gaseous Te(iPr)F, name: fluoro(isopropyl)tellurium by binary-encounter-Bethe (BEB) theory on G0W0 levels//ωB97X-D3(BJ) (remark: not checked against measurements) → electron energy at the ionization cross section maximum 72 eV